1. LiEr4Ge4 [Pnma]: r²SCAN, harmonic root-mean-square displacement of Ge along one axis at 298 K by r2SCAN 0.0837 Å
2. Ni3Ge2 [R-3m]: r²SCAN, harmonic root-mean-square displacement of Ge along one axis at 298 K by r2SCAN 0.0732 Å
3. Ni5Ge3 [C2/c]: r²SCAN, harmonic root-mean-square displacement of Ge along one axis at 298 K by r2SCAN 0.083 Å
4. Lu4MgGe4 [Pnma]: r²SCAN, harmonic root-mean-square displacement of Ge along one axis at 298 K by r2SCAN 0.0854 Å
5. orthorhombic NiGe [Pnma]: r²SCAN, harmonic root-mean-square displacement of Ge along one axis at 298 K by r2SCAN 0.074 Å
6. NiGe2 [Cmce]: r²SCAN, harmonic root-mean-square displacement of Ge along one axis at 298 K by r2SCAN 0.0829 Å
7. antiperovskite Ca3GeN: r²SCAN, harmonic root-mean-square displacement of Ge along one axis at 298 K by r2SCAN 0.114 Å